Within r2SCAN+rVV10, the etch step (*Si)2(*SiF)Si• + NF3(g) → (*Si)2(*SiF)SiF + NF2(g) (the dangling bond taking F from NF3) on Si(100)-2×1 with the dangling bond of every dimer atom saturated by one F (cell area 1.18 nm²) is found to have a Si-F distance at the transition state (a bond that the reaction forms) of 2.47 Å, a scissile F–N bond length in the transition structure of 1.57 angstrom and a TS imaginary frequency (lower bound) of 427 cm-1. Within r2SCAN+rVV10, the etch step (*O)2SiCl2 + HF(g) → (*O)SiCl2F + *OH (HF breaking the Si-O back bond; once the site has reacted with 1 HCl) on SiO2 (amorphous, OH surface density 4.1/nm²) (at the silicon atom that originally has 1.60 and 1.61 Å Si-O bonds and 2.02 and 2.04 Å Si-Cl bonds, losing the 1.61 Å bond, 1.45 nm² per cell) (remark: one patch of a glass that a learned potential made; one site of one small amorphous model; the surface is metastable, as it has a lower form) is found to have a Si-F distance at the transition state (a bond that the reaction forms) of 1.94 Å, a O-H distance at the transition state (a bond that the reaction forms) of 1.24 Å, a scissile F–H bond length in the transition structure of 1.13 angstrom, a scissile Si–O bond length in the transition structure of 1.75 angstrom and a TS imaginary frequency (lower bound) of 667 cm-1. Within r2SCAN+rVV10, the etch step (*N)2(*NH)SiF + HF(g) + H2O(g) → (*N)2SiF2···*NH2 + H2O(g) (HF adding across the Si-N back bond (to *NH), with H2O as the proton's relay) on β-phase Si3N4 (0001) surface functionalized with fluorine at 6.0 atoms/nm² and NH at 6.0 groups/nm² (cell area 1.50 nm²) is found to have a Si-F distance at the transition state (a bond that the reaction forms) of 1.76 Å, a O-H distance at the transition state (a bond that the reaction forms) of 0.99 Å, a N-H distance at the transition state (a bond that the reaction forms) of 1.48 Å, a scissile F–H bond length in the transition structure of 1.71 angstrom, a scissile O–H bond length in the transition structure of 1.12 angstrom and a TS imaginary frequency (lower bound) of 401 cm-1. Within r2SCAN+rVV10, the etch step (*C)3SiF + HF(g) → (*C)2SiF2 + *CH (HF breaking the Si-C back bond) on H-terminated 4H-SiC(0001) (one H per surface Si atom) (cell area 0.98 nm²) (remark: on the hexagonally stacked one of this polytype's two terraces) is found to have a Si-F distance at the transition state (a bond that the reaction forms) of 1.86 Å, a C-H distance at the transition state (a bond that the reaction forms) of 1.38 Å, a scissile F–H bond length in the transition structure of 1.13 angstrom, a scissile Si–C bond length in the transition structure of 2.15 angstrom and a TS imaginary frequency (lower bound) of 765 cm-1. The etch step (*Ge)2(*GeH)SiF + HF(g) → (*Ge)(*GeH)SiF2 + *GeH (HF breaking the Si-Ge back bond) on hydrogen-passivated Si0.5Ge0.5(100)-2×1 surface with a single H bonded to every dimer atom (Si site with initial bond lengths Si-F 1.61 Å and Si-Ge 2.38, 2.39, 2.45 Å, breaking the 2.39 Å bond, 1.22 nm² cell) was studied in r2SCAN+rVV10 (remark: one random arrangement of the alloy), where its Si-F distance at the transition state (a bond that the reaction forms) equals 1.94 Å, its Ge-H distance at the transition state (a bond that the reaction forms) equals 1.94 Å, its scissile F–H bond length in the transition structure equals 1.06 angstrom, its scissile Si–Ge bond length in the transition structure equals 2.82 angstrom and its TS imaginary frequency (lower bound) equals 393 cm-1.